Simulation summary

formula; space group; case; method; remark; result
Nb3O; #167; -; r2SCAN; -; formation energy from the elements -0.97 eV per atom
Mg2MnF6; P42/mnm; temperature: 300, mass of: Mn, mass: 24.3; Boltzmann equation in r²SCAN, with Mn's mass set to 24.3; without scattering by spins; "orientation-averaged phonon thermal conductivity at 300 K from the Boltzmann transport equation using r²SCAN and a modified mass for one element 11.09 W/(m·K); lattice thermal conductivity along the most conductive direction at 300 K (BTE, r2SCAN, atomic mass of one element changed) 13.46 W/(m·K); κ_lat along the lowest-conductivity axis (T = 300 K, BTE, r²SCAN, mass of one atomic species changed) 9.91 W/(m·K); r2SCAN-BTE phonon thermal conductivity anisotropy factor (highest/lowest direction) at 300 K after changing the atomic mass of one element 1.36; r2SCAN BTE isotope-pure κph at T = 300 K, averaged over directions, with one element assigned a different mass 11.25 W/(m·K); lattice thermal conductivity along the a axis at 300 K from the Boltzmann transport equation in r2SCAN with the atomic mass of one element changed 9.91 W/(m·K)"